Calculated properties

Formula, Space group, System, Functional, Remark, Result
4H-SiC, P63mc, "B on Si's site next to Sc on Si's site, 4H polytype, charge -1, spin 1/2, on the hexagonal site of Si and the quasi-cubic site of Si, about Cs symmetry, nucleus: C with 1 B at 1.74 Å and 3 Si at 1.89 Å, 2.71 Å from the atom with the most spin, mean of 2 alike", r2SCAN on HSE06 geometries, -, net spin on the atom (in its Voronoi cell) 0.026 electrons
interstitial H in the Cu(100) subsurface, -, "most favorable subsurface site in the top 2.15 Å for the most weakly adsorbed atom at a coverage of 10.2 H atoms per nm² (6 per supercell), the rest left on the surface", rev-vdW-DF2, "this method missed its lab check on pure metals; a host atom moved far off its site; metastable, as a structure with another adatom moved lies lower; reference state: metastable, as a structure with another adatom moved lies lower", energy relative to H on the surface 0.30 eV
bixbyite yttria, -, "complex of a substitutional Si impurity at the Y site and an O self-interstitial (Si_{Y}–Oᵢ), charge -1, C1 symmetry, local vibrational mode: the highest of 5 found about its light atoms, mainly a stretch of Si-O", HSE06 at r2SCAN's lattice, "its lab check passed, but had no case like this", harmonic wavenumber 942 cm-1
Ru, P63/mmc, Y on Ru's site, optB86b-vdW on r2SCAN geometries, not checked against measurements, solution energy (against bulk Y) 1.20 eV
amorphous In-Ga-Zn oxide (In:Ga:Zn = 5:1:6), -, "O atom (bonded to 1 In and 3 Zn; 3.50 Å from the defect) at interstitial H (charge -1; as a hydroxyl; nearest metals Zn at 2.3 Å, Zn at 2.4 Å, Zn at 2.5 Å, In at 2.9 Å and Zn at 2.9 Å)", r2SCAN, "not checked against measurements; a learned potential made the glass; it may ionize in a larger cell; metals trap two of the electrons, and in HSE06 such forms are almost never as stable as charge +1; includes a lasting rearrangement of the glass; without the cell's charged background, about 0.2 eV higher per unit of positive charge; with the core hole its sign may differ", initial-state O 1s binding-energy shift (relative to its element's mean in the defect-free film) 0.19 eV; initial-state O 1s binding-energy shift (relative to the same atom without the defect) -0.23 eV
"GaN with dual cation substitution by Zn (16.7%) and Si (16.7%) in the layered-hexagonal (h-BN-type) phase, layers held planar", -, "epitaxial constraint: wurtzite-phase (0001), biaxial strain -2%, single quasirandom configuration, Ga₃₂Zn₈Si₈N₄₈", HSE06 on r2SCAN+rVV10 geometries, this method missed its lab check, computed band gap (counting any defect levels) 2.63 eV
"fluorine incorporated in place of oxygen in an amorphous oxide of In, Ga and Zn in the atomic ratio 2:1:3", -, "O position (host bonds before the defect: Ga 1.84 Å, Zn 2.00 Å, Ga 2.15 Å, In 2.18 Å)", DD-PBE0, a learned potential made the glass; not checked against measurements; one site in one model, "Fermi level, counted upwards from the conduction band minimum, at which the ion takes two electrons and parts into a neutral O vacancy and a distant ion (charge +1) 0.20 eV"
Si(110) surface with each topmost Si atom bonded to one H atom, -, "etch step (*Si)(*SiH)2SiF + HF(g) + H2O(g) → (*Si)(*SiH)SiF2 + *SiH2 + H2O(g) (HF breaking the Si-Si chain bond, with H2O as the proton's relay), cell area 1.25 nm²", HSE06-D3(BJ)//r2SCAN+rVV10 with a CCSD(T) cluster correction, not checked against measurements, "co-adsorption energy of both molecules before reaction (negative if bound) -0.69 eV; reaction energy (from the separated reactants to the separated products) -0.34 eV; reaction energy (from the separated reactants to the adsorbed products, before desorption) -0.51 eV; desorption energy of the gaseous product 0.18 eV"